Computed values

monoclinic Cr4Bi3LaO12 (Pm); r2SCAN+U; electric field gradient V_zz at La: 9.78 ×10²¹ V/m²; EFG asymmetry parameter η at the La site: 0.95; unsigned quadrupole coupling constant (QCC) of La: 48.7 MHz; highest La NQR frequency: 9.43 MHz
triclinic Mn11ScB (P1); r2SCAN; electric field gradient V_zz at Sc: 1.48 ×10²¹ V/m²; EFG asymmetry parameter η at the Sc site: 0.44; unsigned quadrupole coupling constant (QCC) of Sc: 7.89 MHz; highest Sc NQR frequency: 1.66 MHz; electric field gradient V_zz at B: -0.96 ×10²¹ V/m²; EFG asymmetry parameter η at the B site: 0.61